WMoGe₄ (P4/mmm, no. 123), (110) surface plane, 9.3 Å thick film; HSEsol; work function: 4.42 eV